{"formula": "low-density a-InGaZnO4 model with ρ = 5.53 g·cm⁻³", "case": "O atom (bonded to 2 In and 1 Ga at 1.82 to 2.20 Å), quenched sample no. 1, free of defects", "xc": "r2SCAN with semicore states", "remark": "such values missed their lab check; a learned potential made the glass", "NQCC C_Q for ¹⁷O [MHz]": 4.67}